Calculated properties

Compound; System; Method; Remark; Result
OH-terminated amorphous SiO₂ (4.1 OH nm⁻²); "surface O atom (bonded to Si, and to Hf of the adsorbate; level with the adsorbate-free surface's top heavy atom) beside the adsorbed product of the step O-H* + HfCl4 → O-HfCl3* + HCl, coverage 0.69 per nm²"; r2SCAN ΔSCF on r2SCAN+rVV10 geometries; "its lab check passed, but had no case like this; one small patch, and a learned potential made the glass; the surface is metastable, as it has a lower form; the product may have lower forms"; "O 1s binding energy (referenced to the vacuum level of the adsorbate-free surface, calibrated to one measured line) 537.10 eV; ΔBE(O 1s) vs. the substrate peak -1.11 eV; O 1s BE shift from the substrate line (initial-state part only) -0.63 eV; final-state contribution to the O 1s core-level shift relative to the substrate peak -0.48 eV"
OH-terminated α-Al₂O₃(11̄02) with terminal and bridging OH densities of 4.1 and 4.1 nm⁻², respectively; "surface O atom (bonded to H and Al, and to Hf of the adsorbate; 0.1 Å above the adsorbate-free surface's top heavy atom; one of 2 alike) beside the adsorbed product of the step O-H* + HfCl4 → O-HfCl3* + HCl, coverage 0.82 per nm²"; PBEsol ΔSCF on r2SCAN+rVV10 geometries; "its lab check passed, but had no case like this; the product may have lower forms"; "O 1s binding energy (referenced to the vacuum level of the adsorbate-free surface, calibrated to one measured line) 537.10 eV; ΔBE(O 1s) vs. the substrate peak 1.24 eV"
bare monoclinic-phase HfO₂ (1̄11) substrate; "surface O atom (bonded to 2 Hf, and to Hf of the adsorbate; 0.1 Å above the adsorbate-free surface's top heavy atom) beside intact adsorbed HfCp(NMe2)3, coverage 0.76 per nm²"; r2SCAN ΔSCF on r2SCAN+rVV10 geometries; its lab check passed, but had no case like this; "O 1s binding energy (referenced to the vacuum level of the adsorbate-free surface, calibrated to one measured line) 534.83 eV; ΔBE(O 1s) vs. the substrate peak -0.66 eV; O 1s BE shift from the substrate line (initial-state part only) -0.62 eV; final-state contribution to the O 1s core-level shift relative to the substrate peak -0.04 eV"